crystal	space group	system	functional	remark	result
Er5Ga3	P6_3/mcm	-	r²SCAN	4f levels left out	calculated band gap 0.00 eV
MnVF6	R-3	transition: Curie	r²SCAN fit to orders, Monte Carlo	-	TC (energy-mapping method) 130 K